{"compound": "low-density amorphous structure of InGaZnO4 at 4.75 grams per cubic centimetre", "system": "Zn atom (with a share of the trapped electrons; neighbours O at 1.92 and 2.02 Å; nearest metal Zn at 2.32 Å; 4.16 Å from the defect) at interstitial H (charge -1; as a hydroxyl; nearest metals Zn at 2.4 Å, Zn at 2.4 Å, Zn at 2.5 Å, Zn at 2.5 Å and Ga at 2.6 Å)", "method": "HSE06 on r2SCAN geometries", "remark": "such values missed their lab check; a learned potential made the glass; it may ionize in a larger cell; metals trap two of the electrons, and in HSE06 such forms are almost never as stable as charge +1", "⁶⁷Zn C_Q [MHz]": 40.8, "electric-field-gradient (EFG) asymmetry η": 0.59}
{"compound": "indium zinc oxide (amorphous, 2 In per 1 Zn)", "system": "Zn atom (bonded to 5 O at 1.96 to 2.35 Å), sample 2, generated by quenching, no defect introduced", "method": "HSE06 on r2SCAN geometries", "remark": "such values missed their lab check; a learned potential made the glass", "⁶⁷Zn C_Q [MHz]": 12.0}